{"formula": "copper scandium oxide Cu5ScO4", "sg": "P-3m1, trigonal", "xc": "r2SCAN", "density [g/cm³]": 5.50, "energy above competing phases [meV/atom]": 76, "cohesive energy [eV/atom]": 4.76}
{"formula": "calcium gold antimonide CaAuSb", "sg": "P6_3/mmc, hexagonal", "xc": "r2SCAN+rVV10", "density [g/cm³]": 7.90, "energy above competing phases [meV/atom]": 10, "cohesive energy [eV/atom]": 3.84, "states at Fermi level [per eV per atom]": 0.04}
{"formula": "manganese scandium titanium oxide MnScTiO5", "sg": "P2_1/c, monoclinic", "xc": "r2SCAN+U", "density [g/cm³]": 4.34, "energy above competing phases [meV/atom]": 10}
{"formula": "magnesium vanadium oxide Mg2VO3", "sg": "C2/m, monoclinic", "xc": "r2SCAN+U", "density [g/cm³]": 4.28, "energy above competing phases [meV/atom]": 0}
{"formula": "PtO2", "sg": "P-31m", "xc": "r2SCAN", "density [g/cm³]": 11.76, "cohesive energy [eV/atom]": 4.31, "measured": "PtO2 (phase not stated): density = 10200 kg/m³, or 10.2 g/cm³ (298 K)"}
{"formula": "gallium oxide GaO", "sg": "Pbca, orthorhombic", "xc": "r2SCAN+rVV10", "density [g/cm³]": 5.04, "energy above competing phases [meV/atom]": -7, "cohesive energy [eV/atom]": 4.74}
{"formula": "scandium indium nitride ScIn2N3", "sg": "I4/mmm, tetragonal", "xc": "r2SCAN", "density [g/cm³]": 7.17, "energy above competing phases [meV/atom]": 152, "cohesive energy [eV/atom]": 4.51}
{"formula": "MgGeBi2", "sg": "R3m", "xc": "r2SCAN+rVV10", "density [g/cm³]": 7.32, "energy above competing phases [meV/atom]": 114, "cohesive energy [eV/atom]": 2.76, "states at Fermi level [per eV per atom]": 0.15}
{"formula": "Ta-Fe-Ga compound Ta2Fe3Ga", "sg": "R-3m, rhombohedral", "xc": "r2SCAN", "density [g/cm³]": 12.10, "energy above competing phases [meV/atom]": 10, "cohesive energy [eV/atom]": 5.66, "states at Fermi level [per eV per atom]": 0.67}
{"formula": "MgSi2Se5", "sg": "I-42d, tetragonal", "xc": "r2SCAN+rVV10", "density [g/cm³]": 3.81, "energy above competing phases [meV/atom]": 38, "cohesive energy [eV/atom]": 3.84}
{"formula": "Fe-Ni-Au compound FeNi2Au", "sg": "P4/nmm, tetragonal", "xc": "r2SCAN", "density [g/cm³]": 12.15, "energy above competing phases [meV/atom]": 127, "cohesive energy [eV/atom]": 4.31, "states at Fermi level [per eV per atom]": 0.65}
{"formula": "Li2GaGe", "sg": "P-3m1", "xc": "PBEsol", "density [g/cm³]": 3.98, "energy above competing phases [meV/atom]": 23, "states at Fermi level [per eV per atom]": 0.16}